Calculated properties

At the r²SCAN+rVV10 level, Zr(NMe2)4 adsorbed on bare GaAs(110) (coverage 0.74 per nm², intact) shows a shortest bond from adsorbate Zr to surface As of 2.88 angstrom, a shortest bond from adsorbate N to surface Ga of 2.07 angstrom, a largest change in Zr-N bond length on adsorption of 0.198 angstrom, a largest change in C-N bond length on adsorption of 0.026 angstrom and a largest change in C-H bond length on adsorption of 0.010 angstrom.